1. BaCa2MgSe4 (Cmcm): HSE06 (remark: doubtful: it includes the strain energy of another functional's geometry) formation energy from the elements -1.99 eV per atom
2. gallium monoarsenide (GaAs) (P4_2/mnm), (100) slab, 10.4 Å slab: PBEsol+D3(BJ) valence band maximum below the vacuum level 5.08 eV [observed: GaAs (F-43m): ionisation energy 5.29 eV ((100) face, c(4x4) reconstructed surface)]